| compound | symmetry | case | functional | remark | energy referenced to the solution from a ferromagnetic initial guess [meV per Mn atom] |
|---|---|---|---|---|---|
| BiMn2SbO6 | R3 | no spin | PBEsol | doubtful | 1001 |
| MnCsP | #129 | collinear AFM, moments changing sign from one (100) plane to the next | LDA | doubtful: it includes the strain energy of another functional's geometry | 166.9 |
| manganese sulphate (MnSO4) | #63 | treated as non-magnetic | PBEsol | - | 2250 |
| InMn3C | #221 | treated as non-magnetic | PW91 | doubtful: it includes the strain energy of another functional's geometry | 256.5 |
| dimanganese trioxide (Mn2O3) | #167 | treated as non-magnetic | revPBE+U | doubtful: it includes the strain energy of another functional's geometry | 2183 |
| ordered MnSe0.5Te0.5 | #160 | treated as non-magnetic | PBE | doubtful: it includes the strain energy of another functional's geometry | 1078 |
| Pb2Mn2Ca | #139 | collinear AFM, moments changing sign from one (110) plane to the next | WC | doubtful: it includes the strain energy of another functional's geometry | -33.24 |
| manganese tetraboride (MnB4) | #71 | collinear AFM, moments changing sign from one (001) plane to the next | PBE | doubtful: it includes the strain energy of another functional's geometry | -9.24 |
| MnSi2O5 | #15 | collinear AFM, moments changing sign from one (001) plane to the next | PBEsol+U | doubtful: it includes the strain energy of another functional's geometry | -4.51 |
| spinel manganese(IV) oxide | - | treated as non-magnetic | WC | doubtful: it includes the strain energy of another functional's geometry | 1066 |
| Mn3AlC | Pm-3m | no spin | LDA | doubtful: it includes the strain energy of another functional's geometry | 129.4 |
| Mn3GaN | Pm-3m | spins alternating (111) planes | SCAN | doubtful: it includes the strain energy of another functional's geometry | -178.4 |
| MnPdF4 | Cmmm | no spin | PBEsol | - | 1767 |
| huebnerite manganese(II) tungstate | - | treated as non-magnetic | PBEsol | - | 1004 |
| MnC2O6 | #14 | treated as non-magnetic | PBE+D3(BJ) | - | 1699 |